{"formula": "WVS4", "sg": "#187", "xc": "PBE+D3(BJ)", "lattice constant a [Å]": 3.146, "cell parameter along the c axis [Å]": 11.84, "density [g/cm³]": 5.937, "mean nearest-neighbor separation [Å]": 2.373}
{"formula": "TaNbP2", "sg": "#44", "xc": "DFT (r2SCAN)", "B_0 [GPa]": 204}